Computed values

compound & space group & system & theory & remark & result & expt. \\
\hline
CsVBr3 & P63/mmc & +3% biaxial strain in the (10-10) plane & HSE06+D3(BJ) & not the ground state & largest atomic spin magnetic moment 2.564 μ_B & unstrained CsVBr3 (CsNiCl3 type, P63/mmc): ordered moment = 1.8 μB (for V, extrapolated to 0 K, neutron diffraction) \\
ScNi6C2Te2 & No. 6 & - & DFT-PBEsol & - & shortest C–neighbor distance in the first coordination shell 1.805 Å; largest C–ligand distance in the first coordination shell 2.030 Å & - \\
In2AlAs3 & P3m1 & - & WC & doubtful: the gap is so narrow that the bands may be crossed or inverted & theoretical E_gap 0.14 eV & - \\
Pb2CGe & No. 115 & - & DFT-PBE & - & compression modulus 48 GPa & - \\
Sc2PBr & No. 123 & - & DFT-PBEsol & - & volume per atom 18.0 Å3/atom & - \\
Sn3S5Se & No. 156 & -2.25% biaxial strain in the (0001) plane, other dimensions held & PBE+D3(BJ) & - & hole conductivity effective mass (directional harmonic mean) 0.481 m0; total energy per atom referenced to zero strain 12.10 meV atom⁻¹; ⟨σ∥⟩ (tension positive) -3.861 GPa & - \\
S & C2/m & - & DFT (LDA) & - & electronic density of states near the Fermi level (within about 0.2 eV) 0.178 states/eV per atom; avg. Fermi velocity vF 5.944 10⁵ m/s; structural energy difference relative to the P3221 form 302.4 meV atom⁻¹ & - \\
ScTaN2 (scandium tantalum nitride) & No. 194 & +0.75% shear strain between [11-20] and [0001] & WC & - & electronic density of states near the Fermi level (within about 0.2 eV) 0.017 states/eV per atom & - \\
Ta2Nb3N5 (tantalum niobium nitride) & No. 166 & at 20 GPa & MS2 & - & volume per atom 10.1 Å3/atom & - \\
VWN2Se2 & No. 123 & +3% biaxial strain in the (001) plane & PBE+D3(BJ) & - & total magnetic moment per atom 0.22 μ_B/atom & - \\
w-boron nitride & - & +3.38% shear strain between [1-100] and [11-20] & DFT-HSE06 & - & theoretical E_gap 6.50 eV & unstrained BN (phase not stated): band gap = 6.4 eV (300 K, indirect) \\
tetragonal SRO & No. 140 & +1.2% uniaxial strain along [100] & DFT-r2SCAN & - & theoretical E_gap 0.00 eV & unstrained SrRuO3 (Pnma): band gap = 0 eV (a metal, no gap) \\
Ca2Pd2Ge (calcium palladium germanide) & No. 43 & +1% biaxial strain in the (100) plane & DFT-PBE & - & theoretical E_gap 0.00 eV & - \\
Hf2Ti3N5 (hafnium titanium nitride) & No. 12 & - & DFT-PBEsol & - & volume per atom 10.2 Å3/atom & - \\
NaLiTaNbO6 & No. 146 & - & DFT-PBE & - & theoretical E_gap 4.23 eV & - \\
Y3NbO7 (yttrium niobium oxide) & No. 65 & - & SevenNet-0 (machine-learned potential) & - & min. optical phonon freq. at Γ (imag. as negative) -173.2 1/cm & - \\